Calculated properties

Within harmonic transition-state theory on rev-vdW-DF2, CH3CCH(a) → CH2CCH(a) + H(a) on the Mo(321) facet (remark: this method missed its lab check on barriers) is found to have a decadic logarithm of the forward rate coefficient in s⁻¹ at 200 °C of 8.5, a decadic logarithm of the forward rate coefficient in s⁻¹ at 300 °C of 9.3, a decadic logarithm of the forward rate coefficient in s⁻¹ at 400 °C of 9.8, a log10 of the reverse reaction rate per site in s⁻¹ at unit coverages and 300 °C of 6.4 and a log10 of the fraction of gas-phase collisions with the surface that lead to reaction at 300 °C of 0.0.
Within harmonic transition-state theory on rev-vdW-DF2, the reaction RuF* → Ru* + F* on Ru(0001) precovered with 9.8 NH per nm² (surface cell area 1.02 nm²) (remark: this method missed its lab check on clean surfaces' barriers; the barrier may be too high, as the path starts above the reactants' lowest state) is found to have a decadic logarithm of the forward rate coefficient in s⁻¹ at 200 °C of -3.7, a decadic logarithm of the forward rate coefficient in s⁻¹ at 300 °C of -0.8 and a decadic logarithm of the forward rate coefficient in s⁻¹ at 400 °C of 1.2.
the reaction Ir(MeCp)(chd)* → Ir(chd)* + (MeCp)* on Ir(111) precovered with 5.0 O per nm² (1.61 nm² cell, chd: 1,3-cyclohexadiene) was studied in harmonic transition-state theory on r2SCAN+rVV10//rev-vdW-DF2 (remark: the same calculation in rev-vdW-DF2 missed its lab check on clean surfaces' barriers; the barrier may be too high, as the path starts above the reactants' lowest state; DFT didn't follow the whole path; may be too fast, as any rise to the separated fragments isn't counted), where its decadic logarithm of the forward rate coefficient in s⁻¹ at 200 °C equals 4.9, its decadic logarithm of the forward rate coefficient in s⁻¹ at 300 °C equals 6.4 and its decadic logarithm of the forward rate coefficient in s⁻¹ at 400 °C equals 7.5.
Rh(CH2CHCH2)2(CH2CHCH)(ads) → Rh(CH2CHCH2)2(ads) + CH2CHCH(ads) on Rh(111) was studied in harmonic transition-state theory on optB88-vdW//rev-vdW-DF2 (remark: the same calculation in rev-vdW-DF2 missed its lab check on barriers; the saddle has no imaginary mode on a rigid slab), where its decadic logarithm of the forward rate coefficient in s⁻¹ at 200 °C equals 11.4, its decadic logarithm of the forward rate coefficient in s⁻¹ at 300 °C equals 11.7, its decadic logarithm of the forward rate coefficient in s⁻¹ at 400 °C equals 11.9 and its log10 of the reverse reaction rate per site in s⁻¹ at unit coverages and 300 °C equals 10.1.
the reaction MoH2Cp2* + H* → MoHCp2* + H2* on Si-terminated Mo3Si(110) was studied in harmonic transition-state theory on optB88-vdW//rev-vdW-DF2 (remark: the same calculation in rev-vdW-DF2 missed its lab check on barriers), where its common logarithm of the rate constant of the forward reaction in s⁻¹ per site, at 200 °C and unit coverages equals 11.5, its common logarithm of the rate constant of the forward reaction in s⁻¹ per site, at 300 °C and unit coverages equals 11.9, its common logarithm of the rate constant of the forward reaction in s⁻¹ per site, at 400 °C and unit coverages equals 12.1 and its log10 of the reverse reaction rate per site in s⁻¹ at unit coverages and 300 °C equals 9.5.
the reaction MoF* + H* → Mo* + HF* on Si-terminated hexagonal MoSi2(10-11) was studied in harmonic transition-state theory on RPBE//rev-vdW-DF2 (remark: the saddle is only one stage's, and another may be higher; DFT didn't follow the whole path), where its common logarithm of the rate constant of the forward reaction in s⁻¹ per site, at 200 °C and unit coverages equals -7.4, its common logarithm of the rate constant of the forward reaction in s⁻¹ per site, at 300 °C and unit coverages equals -3.5, its common logarithm of the rate constant of the forward reaction in s⁻¹ per site, at 400 °C and unit coverages equals -0.8 and its log10 of the reverse reaction rate per site in s⁻¹ at unit coverages and 300 °C equals 12.4.